DFT results

Compound, Space group, Theory, Hole-band spin splitting [meV], Valence-band spin-splitting coefficient α [eV Å], Spin splitting of the conduction band [meV], Spin-splitting coefficient αCB [eV Å]
Na2SrThS4, "P2/m, monoclinic", r2SCAN with spin–orbit coupling, 0.00, 0.00, 0.00, 0.00